1. OH-terminated α-cristobalite SiO₂(101) (4.9 single silanols/nm²), etch step (*O)3SiF + HF(g) + NH3(g) → (*O)2SiF2 + *OH + NH3(g) (HF breaking the Si-O back bond, with NH3 as the proton's relay), cell area 1.63 nm²: ωB97M-V//r2SCAN+rVV10 (remark: r2SCAN+rVV10 missed its lab check on barriers) Ea from the adsorbed state 1.07 eV, ETS relative to the separated reactants -0.37 eV, reverse activation energy from an intermediate 0.42 eV